Within HSE06, Mg on Si's site next to Si on C's site in 4H-SiC [P63mc] (on the quasi-cubic site of C and the quasi-cubic site of Si, net spin 1 μB at charge +1 and 0 μB at charge 0, in a metastable form at charge +1) (remark: one charge is never the lowest (negative U); such values missed their lab check) is found to have an emission FWHM at 0 K for electron capture in charge state +1 of 0.32 eV.

Within HSE06, a Pd-on-Ga substitution in zinc blende GaP [#216] (total magnetic moment 3 μB for q = 0 and 2 μB for q = -1) (remark: the spin is unsure; such values missed their lab check) is found to have an emission FWHM at 0 K for electron capture in charge state 0 of 0.12 eV and a photoluminescence linewidth at 0 K for recombination of a valence-band hole with the defect in charge state -1 of 0.15 eV.

The Mn–S complex (Mn_Ga–S_N) in hexagonal GaN (spin state with total moment 4 μB for defect charge +1 and 5 μB for defect charge 0, metastable form of the defect at charge +1) was studied in r2SCAN (remark: such values missed their lab check), where its emission FWHM at 0 K for electron capture in charge state +1 equals 0.44 eV.

An Au-on-Hf substitution in HfZrO₄ (hafnium zirconium oxide) [#7] (total magnetic moment 1 μB for q = 0 and 0 μB for q = -1) was studied in HSE06 (remark: such values missed their lab check), where its emission FWHM at 0 K for electron capture in charge state 0 equals 0.52 eV.